First-principles data

Calculations on Ir2 Ni1 Ti1 in P4/mmm with r²SCAN yield an elastic constant C$_{11}$ of 451 GPa, an elastic constant C$_{12}$ of 186 GPa, an elastic constant C$_{13}$ of 217 GPa, an elastic constant C$_{33}$ of 391 GPa, an elastic constant C$_{44}$ of 192 GPa and an elastic constant C$_{66}$ of 205 GPa.

With r²SCAN, we obtain for Al1 Pd5 Sc6 in Cmmm a width of the hyperbolic frequency range of 0.00 eV and an avg. Im ε$_{inter}$ for λ from 800 to 2500 nm of 26.

With r²SCAN, we obtain for In3 La3 Ni2 in P$\bar{6}$2m a σ$_{abs}$/V for a small spherical nanoparticle in water at λ = 400–700 nm of 17 μm²/μm³ and a σ$_{abs}$/V for a small spherical nanoparticle in water at λ = 700–1350 nm of 4.8 μm²/μm³.

Calculations on Mg1 Rh1 Ti1 Zn1 in F$\bar{4}$3m with r²SCAN yield an average volume of magnesium atoms by Bader partitioning of 5.2 Å3, an average volume of titanium atoms by Bader partitioning of 10.8 Å3, an average volume of rhodium atoms by Bader partitioning of 26.1 Å3 and an average volume of zinc atoms by Bader partitioning of 18.4 Å3.

With r²SCAN+rVV10, we obtain for C$_{16}$H$_{12}$Cl$_4$CuN$_2$O$_5$ in P$\bar{1}$ a formation energy per atom of -0.33 eV/atom.

Calculations on Ca1 F9 Pb2 Rb3 in P$\bar{3}$m1 with r²SCAN yield an average volume of rubidium atoms by Bader partitioning of 29.3 Å3, an average volume of calcium atoms by Bader partitioning of 11.3 Å3, an average volume of lead atoms by Bader partitioning of 20.8 Å3 and an average volume of fluorine atoms by Bader partitioning of 18.5 Å3.

With r²SCAN, we obtain for Ca3La2Si4 in P21/c an elastic constant C$_{11}$ of 101 GPa, an elastic constant C$_{12}$ of 37.8 GPa, an elastic constant C$_{13}$ of 34.8 GPa, an elastic constant C$_{22}$ of 101 GPa, an elastic constant C$_{23}$ of 32.9 GPa and an elastic constant C$_{33}$ of 80.8 GPa.

Calculations on I5 In1 Rb4 in I4 with r²SCAN+rVV10 yield a formation energy per atom of -1.46 eV/atom.